* gaseous SiCl2(OiPr), name: dichloro(isopropoxo)silicon: ωB97M-V//ωB97X-D3(BJ) positive-ion energy change on relaxing from the neutral's geometry -1.38 eV, ΔE_relax (anion, neutral geometry → anion geometry) -1.26 eV
* gaseous RuCp(CO)2, name: dicarbonyl(cyclopentadienyl)ruthenium: ωB97M-V//ωB97X-D3(BJ) positive-ion energy change on relaxing from the neutral's geometry -0.42 eV, ΔE_relax (anion, neutral geometry → anion geometry) -0.41 eV
* gaseous Mo(EtCp), name: (ethylcyclopentadienyl)molybdenum: ωB97M-V//ωB97X-D3(BJ) E(cation, rearranged minimum) − E(cation, neutral geometry) -0.48 eV, ΔE_relax (anion, neutral geometry → anion geometry) -0.17 eV
* gaseous Sb(vinyl), name: vinylantimony: ωB97M-V//ωB97X-D3(BJ) positive-ion energy change on relaxing from the neutral's geometry -0.05 eV, ΔE_relax (anion, neutral geometry → anion geometry) -0.04 eV